* cubic W3Ru [#223], Nb substitutional on W (Nb_W), 1/24 substitution: HSE03 density of states within about 0.4 eV of the Fermi level 0.807 states/eV per atom
* PdAsS [P213], (001) surface, 5.9 Å film: r2SCAN density of states within about 0.2 eV of the Fermi level 0.419 states/eV per atom
* trigonal Ag4CuIn [#156]: AM05 density of states within about 0.2 eV of the Fermi level 0.242 states/eV per atom
* tetragonal AlB2As3 [#119], Cd substitutional on Al (Cd_Al), 1/9 substitution: LDA (remark: doubtful: it includes the strain energy of another functional's geometry) substitution energy 1.11 eV